Computed values

According to r2SCAN meta-GGA, Be on Al's site next to interstitial H in wurtzite AlN in P63mc (charge 0, atom: N with 1 H at 1.02 Å and 3 Al at 1.89 Å, 1.0 Å from the defect) has a Bader charge of N (ground state) of -2.01 e and a change in the Bader charge of N (from the perfect crystal) of 0.39 e.